Simulation summary

- SiCl3N(CH3)2(a) → SiCl2N(CH3)2(a) + Cl(a) on the Si-terminated (10-12) face of TaSi2: rev-vdW-DF2 (remark: not checked against measurements) ΔE_rxn (species adsorbed separately) -1.43 eV
- clean rutile TiO2(110) surface, etch step HF(g) → F (on 1 Ti) + H (on 1 O) (HF splitting its H-F bond, starting over Ti and O), lateral cell area of 1.15 nm²: HSE06-D3(BJ)//r2SCAN+rVV10 (remark: not checked against measurements; sensitive to the slab's thickness) reaction energy referenced to the separated reactants -1.64 eV
- W(110) with a terrace Cl coverage of 5.3 nm⁻², etch step *WO2 + *Cl → WO2Cl(g) (the W is an adatom, and takes Cl from the terrace), lateral cell area of 1.13 nm²: r2SCAN+rVV10 (remark: not checked against measurements; the open-shell product is less sure) energy change of reaction through to fully separated products 5.37 eV, E_des of the gaseous product 5.31 eV, desorption energy of the gaseous product relative to its most stable adsorbed state found 5.60 eV
- the reaction CCHCH2CHCCHCH2CO* + O* → CCHCH2CHCCCH2CO* + OH* on Ir(111): RPBE//rev-vdW-DF2 (remark: not checked against measurements) ΔE_rxn (species adsorbed separately) 0.01 eV
- Ir(CO)3* → Ir(CO)2* + CO* step on the Si-terminated IrSi(011) surface, indexed with b < a < c: rev-vdW-DF2 (remark: this method puts whole depositions too far uphill) ΔE_rxn (species adsorbed separately) -0.39 eV
- otherwise bare GaN(10-10), reaction Al(CH3)2* → AlCH3* + CH3* (decomposition of an adsorbed fragment; the group's CH3 moves to a surface Ga atom that is three or more bonds from its site, and its Al atom bonds to a surface N atom that is two bonds from its site) at two bonded surface atoms (Ga-H and N-Al(CH3)2), 1.32 nm² slab cell: RPBE//r2SCAN+rVV10 (remark: not checked against measurements) reaction energy ΔE -0.49 eV
- the reaction CH3F* → CH3* + F* on Al-terminated γ-TiAl(110): r2SCAN+rVV10//rev-vdW-DF2 (remark: not checked against measurements; the slab's lower magnetic state isn't used) ΔE_rxn (species adsorbed separately) -1.72 eV
- Al(CH3)3I* dissociation to Al(CH3)3* + I* at the (110) surface of molybdenum: r2SCAN+rVV10//rev-vdW-DF2 (remark: this method puts whole depositions too far uphill; an adsorbate has partly split; a pose with a barely broken bond is lower) ΔE_rxn (species adsorbed separately) -1.36 eV
- SiH3Cl(ads) → SiH3(ads) + Cl(ads) on Si-terminated C54-phase TiSi2(111): RPBE//rev-vdW-DF2 (remark: not checked against measurements; a pose with a barely broken bond is lower) ΔE_rxn (species adsorbed separately) -0.11 eV
- a-SiCN:H (39 at.% H, Si36N22C28H54), reaction Si-H + H2S → Si-SH + H2 of one molecule with one Si-H bond, at one 1.49 Å bond picked as typical, with the attacked Si bonded to H at 1.49, N at 1.74, N at 1.75 and C at 1.88 Å, and the leaving H to 1 Si: r2SCAN+rVV10 (remark: this method missed its lab check on reaction energies; the glass is a bond-switching model) reaction energy (relative to the gas-phase molecule and pristine glass, by-product in the gas phase, negative if exothermic) -0.39 eV
- splitting of HCOOH* into co-products HCO* and OH* on the (211) face of rhodium: rev-vdW-DF2 (remark: not checked against measurements) ΔE_rxn (species adsorbed separately) -0.54 eV
- the reaction Al(iPr-amd)I2* → AlI2* + iPr-amd* on Al/Co-terminated CoAl(110), iPr-amd: N,N'-diisopropylacetamidinate: optB88-vdW//rev-vdW-DF2 (remark: this method puts whole depositions too far uphill; an adsorbate has partly split; a bond is so stretched that an adsorbate may be little more than its pieces) ΔE_rxn (species adsorbed separately) 0.95 eV
- the reaction C2H5* → CH3* + CH2* on Pt(111): RPBE//rev-vdW-DF2 (remark: not checked against measurements) ΔE_rxn (species adsorbed separately) 0.36 eV
- reaction Hf(N(CH3)2)(NH3)* → Hf(N(CH3)2)* + NH3* on Hf/N-terminated HfN(100): optB88-vdW//rev-vdW-DF2 (remark: this method puts whole depositions too far uphill; the program warned about an electronic state) ΔE_rxn (species adsorbed separately) 0.07 eV
- 2×2 Al-adatom reconstruction of clean AlN(0001), reaction SiH4(g) → SiH3* + H* (dissociative adsorption; SiH3 goes to the Al adatom and H to the Al rest atom) at an adatom and the nearest rest atom (bare Al and bare Al), periodic cell with a 1.00 nm² cross section: r2SCAN+rVV10 (remark: not checked against measurements; other bonds change too; the product isn't quite the equation's) reaction energy ΔE_r with respect to the isolated reactants -1.54 eV
- amorphous SiO2 with 4.1 OH per nm², reaction O-[C3H9Si]* + Hf(MeCp)2Me2 → O-Hf(MeCp)2Me* + [C3H9Si]Me (Hf(MeCp)2Me2 = dimethylbis(methylcyclopentadienyl)hafnium) at a full inhibitor layer of (dimethylamino)trimethylsilane (bound by SiMe3(NMe2) + H* → SiC3H9* + C2H7N; 2.8 per nm²), less one molecule per cell,, 1.45 nm² cell: optB88-vdW//r2SCAN+rVV10 (remark: not checked against measurements; one patch of a glass that a learned potential made; the slab has a lower form) adsorbed-product state energy with respect to the isolated reactants -1.64 eV, reaction energy including product desorption, relative to the separated reactants -0.96 eV
- reaction Sc(N(CH3)2)3* → Sc(N(CH3)2)2* + N(CH3)2* on Al/Sc-terminated Al3Sc(111): r2SCAN+rVV10//rev-vdW-DF2 (remark: this method puts whole depositions too far uphill) ΔE_rxn (species adsorbed separately) 0.12 eV
- reaction Ru(dmbd)(CO)3* + O* → Ru(CH3C(CH2)C(CH2)CH2)(CO)3* + OH* on Ru(10-15), dmbd: 2,3-dimethylbutadiene: r2SCAN+rVV10//rev-vdW-DF2 (remark: this method puts whole depositions too far uphill) ΔE_rxn (species adsorbed separately) -0.67 eV
- the reaction C2* → 2 C* on Si-terminated tetragonal MoSi2(112): rev-vdW-DF2 (remark: not checked against measurements; the surface itself rearranges) ΔE_rxn (species adsorbed separately) 0.50 eV
- the reaction RhI3* → RhI2* + I* on Si-terminated MnP-type RhSi(011) (axes b < a < c): r2SCAN+rVV10//rev-vdW-DF2 (remark: this method puts whole depositions too far uphill) ΔE_rxn (species adsorbed separately) -0.42 eV
- Ti–ligand bond breaking in Ti(HN(CH3)2)(NH)* to produce Ti(NH)* + HN(CH3)2* on the N/Ti-terminated TiN(100) slab: r2SCAN+rVV10//rev-vdW-DF2 (remark: this method puts whole depositions too far uphill) ΔE_rxn (species adsorbed separately) 0.46 eV
- reaction Ni(tmeda)(C2H4)Cl* → Ni(tmeda)Cl* + C2H4* on Al/Ni-terminated NiAl(110), tmeda: tetramethylethylenediamine: r2SCAN+rVV10//rev-vdW-DF2 (remark: this method puts whole depositions too far uphill; a bond is so stretched that an adsorbate may be little more than its pieces) ΔE_rxn (species adsorbed separately) -0.56 eV
- SiCl2I(a) → SiClI(a) + Cl(a) on the Si-terminated (111) face of NiSi2: optB88-vdW//rev-vdW-DF2 (remark: not checked against measurements) ΔE_rxn (species adsorbed separately) 0.00 eV
- surface reaction SiH4(ads) → SiH3(ads) + H(ads) on ScSi(010) with mixed Sc/Si termination (c < a < b): rev-vdW-DF2 (remark: not checked against measurements) ΔE_rxn (species adsorbed separately) -0.27 eV
- reaction Al(Me-amd)(CH3)2* → Al(Me-amd)(CH3)* + CH3* on Al-terminated θ-CuAl2(001), Me-amd: N,N'-dimethylacetamidinate: r2SCAN+rVV10//rev-vdW-DF2 (remark: this method puts whole depositions too far uphill) ΔE_rxn (species adsorbed separately) 0.08 eV
- the reaction Mo(NH)F6* → MoF6* + NH* on Mo/N-terminated β-Mo2N(001): optB88-vdW//rev-vdW-DF2 (remark: this method puts whole depositions too far uphill) ΔE_rxn (species adsorbed separately) -1.04 eV
- reaction CHCHCHCHCHCHCHCH* + O* → CHCHCHCHCHCHCCH* + OH* on the Cu(111) surface: RPBE//rev-vdW-DF2 (remark: not checked against measurements) ΔE_rxn (species adsorbed separately) -0.04 eV
- reaction of adsorbed Al(CH3CH(CH2)CH3)2 with adsorbed RhCl(PF3)2 to give adsorbed Al(CH3CH(CH2)CH3)2Cl and Rh(PF3)2 on the Al/Rh-terminated (110) surface of RhAl: optB88-vdW//rev-vdW-DF2 (remark: this method puts whole depositions too far uphill; an adsorbate has partly split) ΔE_rxn (species adsorbed separately) -0.81 eV
- conversion of the ring species cyclo[CH(SiH)CHCHCHCH]* to cyclo[CH(Si)CHCHCHCH]* with release of H* onto Ni/Si-terminated NiSi(111): RPBE//rev-vdW-DF2 (remark: not checked against measurements) ΔE_rxn (species adsorbed separately) -0.76 eV
- conversion of adsorbed AlH3Br and adsorbed TiBr3 into adsorbed TiHBr3 and adsorbed AlH2Br on Al-terminated Al3Ti(110): rev-vdW-DF2 (remark: this method puts whole depositions too far uphill; the program warned about an electronic state) ΔE_rxn (species adsorbed separately) -0.45 eV
- CH3CH(CH)NCHCNC(CH2)CH2* dissociation to CH3CH(C)NCHCNC(CH2)CH2* + H* at the (111) surface of nickel: optB88-vdW//rev-vdW-DF2 (remark: not checked against measurements) ΔE_rxn (species adsorbed separately) -0.13 eV
- reaction AlH2(Cp)* → AlH2* + (Cp)* on Al-terminated RuAl(100): RPBE//rev-vdW-DF2 (remark: this method puts whole depositions too far uphill) ΔE_rxn (species adsorbed separately) 0.14 eV